First-principles data

compound, space group, system, theory, result
In2MnZnF6, Fm-3m, -, DFT (PBEsol), cell volume per atom 14.4 Å³/atom
Mn3 Zn11, Immm, "-3% biaxial strain in (001), no Poisson relaxation", r2SCAN meta-GGA, total magnetic moment per atom 0.74 Bohr magnetons per atom
Hf1 Mo1 N7 Nb5, I4mm, -, DFT (PBEsol), ΔHf -1.22 eV atom⁻¹
Rb2 Sn1 Te4 Zn1, I4̄2m, "uniaxial [001] strain of -1.5%, laterally clamped", SevenNet-l3i5 (machine-learned potential), ΔE vs. the undeformed cell 1.056 meV per atom; uniaxial stress (tension positive) -0.609 GPa